We ran WC on MgZn3S2Se2 [Pm, #6] and found that its atomic volume is 21.5 Å³ per atom. We ran DFT (PBEsol) on Pd6Au4MgAl [Amm2, #38] and found that its atomic volume is 15.4 Å³ per atom. When a Rh substitutional on Co (Rh_Co) in HfCo4Ag [F-43m, #216] (substituted fraction x = 1/16) is calculated with r2SCAN meta-GGA, the unit cell dimension a is 6.862 angstrom, the average of the 6 shortest interatomic distances from the doping site is 2.516 angstrom and the ΔV_atom/V_atom is 1.399 %. When Sr2CuSi [R3m] is calculated with r2SCAN meta-GGA, the density of states within about 0.4 eV of the Fermi energy is 0.596 states/eV per atom. We ran HSE06 hybrid DFT on an Al substitutional on Si (Al_Si) (next to 2 Ag and 1 Si) in Y3Ag2Si4 [C2/m, #12] (substituted fraction x = 1/12) and found that its density of states within about 0.4 eV of the Fermi energy is 0.311 states/eV per atom. When a 2D slab of silver(II) hexafluoroantimonate [P-1, #2] (thickness 1 layer) is calculated with rVV10, the density of states within about 0.2 eV of the Fermi energy is 0.355 states/eV per atom. We ran HSE06 hybrid DFT on a (010) surface slab of Ag5Sn (~9 Å slab cut parallel to {110} of the cubic parent structure, with Au occupying the outermost Ag sites) and found that its vacuum work function is 4.51 eV. We ran HSEsol on a neutral Te vacancy defect (Vac_Te) (next to 2 Rh, 1 Ru and 1 Te) in RuRhTe4 [P2_1/c, #14] (supercell of 24 atoms) and found that its density of states within about 0.4 eV of the Fermi energy is 0.304 states/eV per atom. We ran r2SCAN meta-GGA on the (010) surface of SnBiSe3 [P21/m] (6.0 Å film) and found that its specific surface energy is 0.36 J/m2. When a neutral Mo vacancy (site 2 of 3) in Mo4NiCuAl10 [Pmmm] (32-atom cell, from the pure elements) is calculated with DFT-LDA (remark: doubtful: it includes the strain energy of another functional's geometry), the defect formation energy is 2.04 eV. When a neutral S vacancy defect (Vac_S) (site 4 of 4) in Cu4MnSi2S7 [P1, #1] (28-atom supercell, referenced to the pure elements) is calculated with r2SCAN+rVV10, the defect formation energy is 2.92 eV. We ran r2SCAN meta-GGA on Rh3CoNi3Al7 [P1, #1] and found that its unit cell dimension a is 4.164 angstrom, its cell length b is 5.069 angstrom and its c-axis length is 8.723 angstrom. We ran r2SCAN meta-GGA on a neutral Ge vacancy defect (Vac_Ge) (6-fold site) in IrPtGe2 [P2_1/m, #11] (32-atom supercell, referenced to the pure elements) and found that its defect formation energy is 2.73 eV. When the (10-10) surface of Mg3La3Ir2Au [P-62m] (13.1 Å film) is calculated with r2SCAN meta-GGA, the specific surface energy is 0.90 J/m2. When a (110)-oriented Pb2CdSeTe2 surface [C2/m, #12] (slab thickness = 8.3 Å) is calculated with vdW-DF3-opt2, the computed band gap Eg is 1.18 eV. We ran vdW-DF3-opt2 on Ag substituting for In in RuIn2 [P4/mmm] (1 in 16) (remark: doubtful: it includes the strain energy of another functional's geometry) and found that its substitution energy is 0.60 eV.